CuAl3As2Se2 [P-4m2], phosphorus-for-arsenic substitution (P_As), 1 in 8 / MACE-MPA-0 (machine-learned potential) / substitution energy: -0.27 eV
CdHg2Te3 [P3m1], gold-for-mercury substitution (Au_Hg) (site 3 of 4), 1 in 12 / PBEsol (remark: doubtful: it includes the strain energy of another functional's geometry) / substitution energy: 1.10 eV
orthorhombic PbO, tantalum-for-lead substitution (Ta_Pb), 1 in 16 / HSE06 (remark: doubtful: it includes the strain energy of another functional's geometry) / substitution energy: -0.76 eV
BaPdRhGe2 [I-4m2], silver-for-palladium substitution (Ag_Pd), 1 in 5 / PBEsol / substitution energy: 1.37 eV
SrAg7Zn5 [C2], cadmium-for-zinc substitution (Cd_Zn) (next to 6 Ag and 4 Zn), 1 in 10 / HSE06 (remark: doubtful: it includes the strain energy of another functional's geometry) / substitution energy: 0.01 eV
Ir3Si [I4/mcm], palladium-for-iridium substitution (Pd_Ir) (13-fold site), 1 in 24 / PET-MAD-S 1.6 (machine-learned potential) / substitution energy: 0.36 eV
Zr4GaSi [I422], aluminum-for-gallium substitution (Al_Ga), 1 in 4 / PBEsol / substitution energy: 0.55 eV
TiMnPtAl [F-43m], vanadium-for-titanium substitution, 1 in 8 / HSE06 (remark: doubtful: it includes the strain energy of another functional's geometry) / substitution energy: 1.67 eV
orthorhombic Ba2SiO4 [Pnma], In substituting for Si, 1 in 4 / r2SCAN-L (remark: doubtful: it includes the strain energy of another functional's geometry) / substitution energy: 7.80 eV
fluorite-type PtSn2, calcium-for-platinum substitution (Ca_Pt), 1 in 8 / SOGGA (remark: doubtful) / substitution energy: 2.60 eV
Y5P4Sb [R-3m], silicon-for-phosphorus substitution (Si_P) (site 1 of 2), 1 in 12 / PBEsol / substitution energy: 2.40 eV
InGa4Al3As8 [Pm], silicon-for-gallium substitution (Si_Ga) (site 4 of 4), 1 in 16 / PBEsol (remark: doubtful) / substitution energy: 1.08 eV
Cu3SbSe4 [I-42m], bismuth-for-antimony substitution (Bi_Sb), 1 in 4 / HSE06 (remark: doubtful: it includes the strain energy of another functional's geometry) / substitution energy: 0.50 eV
2H-TaSe2, arsenic-for-tantalum substitution (As_Ta), 1 in 8 / r2SCAN+D3(BJ) / substitution energy: 3.60 eV
CaY2Au2CuIn3 [Cm], lithium-for-gold substitution (Li_Au), 1 in 6 / HSE06 / substitution energy: 1.52 eV
Ba4PbSeI2 [P2/m], sulfur-for-iodine substitution (S_I) (site 1 of 2), 1 in 8 / PBEsol / substitution energy: -0.12 eV
ZnN4H8Cl2 [C2/m], bromine-for-chlorine substitution (Br_Cl), 1 in 6 / r2SCAN+D4 / substitution energy: 0.33 eV
Ta4RhCo [P4/mcc], aluminum-for-cobalt substitution (Al_Co), 1 in 4 / r2SCAN / substitution energy: 0.55 eV
Mg2Si [Fm-3m], chlorine-for-silicon substitution (Cl_Si), 1 in 16 / MACE-MPA-0 (machine-learned potential) / substitution energy: -0.72 eV
Mg3Pd4Sb [R-3m], gallium-for-antimony substitution (Ga_Sb), 1 in 4 / PET-MAD-S 1.6 (machine-learned potential) / substitution energy: -0.38 eV
MgTiGa2 [P4/mmm], aluminum-for-magnesium substitution (Al_Mg), 1 in 8 / SevenNet-0 (machine-learned potential) / substitution energy: -0.50 eV
BaMgAu2Al2 [P-3m1], potassium-for-barium substitution (K_Ba), 1 in 9 / MS-B86bl (remark: doubtful: it includes the strain energy of another functional's geometry) / substitution energy: 1.37 eV
TiCu2Al [P6_3/mmc], manganese-for-copper substitution (Mn_Cu), 1 in 16 / PET-OMat-S (machine-learned potential) / substitution energy: 0.22 eV
InAl3P4 [P-4m2], Ga substituting for Al (site 1 of 2), 1 in 12 / r2SCAN / substitution energy: 0.49 eV